Computed values

[r2SCAN meta-GGA] V_N near the SiO2/Si3N4 interface, 1.8 Å from interface 1 in a-Si3N4, coordinated by 3 Si (remark: one site in one model; the defect moves or rebonds away from this site; the same calculation in HSE06 missed its lab check): ε(+1/-1) − E_VBM, a-Si3N4 = 1.75 eV